According to HSE06 on r2SCAN geometries, an O atom (bonded to 1 In, 1 Ga and 1 Zn; 3.59 Å from the defect) at interstitial H (charge -1; as a hydroxyl; nearest metals Ga at 2.4 Å, Zn at 2.5 Å, In at 3.1 Å, Ga at 3.4 Å and Zn at 3.6 Å) in InGaZnO4 (amorphous, low density, 5.53 g/cm³) (remark: such values missed their lab check; a learned potential made the glass; metals trap two of the electrons, and in HSE06 such forms are almost never as stable as charge +1; includes a lasting rearrangement of the glass) has a quadrupole coupling C_Q of ¹⁷O of 4.59 MHz. At the r2SCAN+rVV10 level, a P4mm KNbO3(001) slab between two IrO2-terminated SrIrO3(001) electrodes held at the same potential (17 cation planes thick, ending in KO, cubic perovskite SrIrO3 strained to fit the film, abrupt single-domain model, at the interface that the polarization points toward) (remark: not checked against measurements) shows a distance from the film's outermost cations to the electrode's first plane of 2.02 Å, a buckling of the electrode's first plane of 0.25 Å, a Bader charge of the nearer half of the electrode of 0.10 e/nm², a mean Bader charge of the film's outermost O of -1.09 e and a greatest height of the film's O beyond its outermost cations of -0.12 Å. At the r2SCAN+rVV10 level, the reaction Ru(EtCp)(NC4H4) → Ru(EtCp)* + NC4H4* (Ru(EtCp)(NC4H4) = (ethylcyclopentadienyl)(pyrrolyl)ruthenium) at a full inhibitor layer of bis(dimethylamino)dimethylsilane (bound by SiMe2(NMe2)2 → SiC6H17N2* + ½ H2; 1.9 per nm²), less one molecule per cell, on Ru (0001), bare (1.57 nm² supercell) (remark: an unconfirmed saddle) shows a reacting Ru-N distance at the transition state of 2.15 Å, a reacting Ru-C distance at the transition state (shortest of 5) of 2.28 Å, a reacting Ru-C distance at the transition state (longest of 5) of 3.26 Å and a reacting Ru-Ru distance at the transition state of 3.36 Å. According to HSE06, hydrogen interstitial (H_i) in amorphous Ga-Zn oxide with Ga:Zn = 1:5 (150-atom cell, configuration 4) (remark: a learned potential made the glass; the activation energy is too high, to judge by measurements) has a long-range migration barrier from the deepest site (charge +1) of 1.03 eV. At the harmonic transition-state theory on rev-vdW-DF2 level, the Si2H6(a) + Br(a) → SiH3SiH2(a) + HBr(a) reaction on the Si-terminated (10-11) slab of hexagonal MoSi2 (remark: this method missed its lab check on barriers; a bond is so stretched that an adsorbate may be little more than its pieces) shows a log10 of the backward rate constant in s⁻¹ (300 °C, per site at unit coverages) of 3.4. According to r2SCAN-D4/SMD//B3LYP-D4, the aqueous reaction HF + GeH(GeH3)2(SiH3) → GeHF(GeH3)2 + SiH4 (undissociated molecules at 1 mol/L in pure water, no explicit solvent) (remark: checked against only a few measurements; the continuum hydrates HF too weakly) has a Gibbs energy of reaction at 25 °C of -28.6 kJ/mol. At the ωB97M-V//ωB97X-D3(BJ) level, gaseous C2H4Cl3Si2 (SMILES Cl[Si]1C[Si](Cl)(Cl)C1) (remark: not checked against measurements) shows an adiabatic electron affinity of 2.46 eV. According to ωB97M-V/SMD//B3LYP-D4, the aqueous reaction of water with Si(NH2)2(OH)-NHSiH3 (a model cluster for silicon nitride) that breaks the Si–N bond with the help of H2PO4⁻ (plus 3 explicit H2O, etchant conc. 1 M, proceeding associatively on a path other than the lowest found) (remark: this method missed its lab check; ωB97M-V's Si-N barriers are far below those from measured etch rates) has a Gibbs energy barrier at 25 °C (largest rise from the reactants or any minimum reached first) of 41.8 kJ/mol. According to r2SCAN+rVV10//rev-vdW-DF2, a (011)-oriented surface of orthorhombic TiSi (Pnma) (outer planes as cut: Ti2/Si2/Si2/Ti2 at depths of 0.0/0.8/1.4/2.2 Å, axes: 6.5 × 3.6 × 5.0 Å) (remark: not checked against measurements) has a work function of 3.59 eV. At the PBEsol on HSE06 geometries level, the Mg_Si defect in c-Si (charge -1, spin 1/2, about C3v symmetry, nucleus: Si with 4 Si at 2.32 to 2.36 Å, 2.32 Å from the atom with the most spin, mean of 3 alike) (remark: rough, as it's sensitive to the k-mesh; the isotropic part lacks core polarization) shows an isotropic ²⁹Si hyperfine coupling a of 3.29 MHz and an axial ²⁹Si hyperfine coupling b (A∥ = a + 2b) of -2.38 MHz. According to DD-RSH-CAM, W on Hf's site in 1T-HfS2 (P-3m1) has an emission width at 300 K (hole capture at charge -1) of 0.36 eV. According to LAK on r2SCAN geometries, an O atom (neighbours Ga at 1.86 Å (which has 4 O), Zn at 1.99 Å (4 O), In at 2.17 Å (4 O), Zn at 2.21 Å (5 O); 3.74 Å from the defect) at an O vacancy (charge 0; the missing O was bonded to 2 In and 2 Zn; nearest metals Zn at 1.7 Å, In at 1.8 Å, In at 2.5 Å, Zn at 2.6 Å and Zn at 3.5 Å) in amorphous InGaZnO_x (In/Ga/Zn molar ratio 1/1/2) (remark: such values missed their lab check; a learned potential made the glass) has a quadrupole coupling C_Q of ¹⁷O of 3.62 MHz and a field-gradient asymmetry η of 0.59.